Computed values

r2SCAN+rVV10 run on amorphous Zn65Ga20Ge15 oxide (remark: a learned potential made the glass) finished: electronic dielectric constant = 3.78, static dielectric constant = 11.5